First-principles data

FrK2AgAu2Bi2 (C2/m)
functional: r2SCAN
volume: 34.0 Å³ per atom

Ba3NiO5 (I4/mcm, tetragonal)
functional: vdW-DF2
density of states within about 0.4 eV of the Fermi level: 0.733 states/eV per atom
spin polarisation near the Fermi level: 41.36 %
largest spin moment on one atom: 1.217 μB

Mn2IrN (P-6m2), (11-20) surface, 11.9 Å film
functional: r2SCAN
remark: doubtful: the cells may be in different spin or electronic states, so their differences needn't come from the stated change
surface energy: 0.58 J/m²

WSTe (R3m), sheet, 4 layers
functional: HISS
electron effective mass: 0.58 electron masses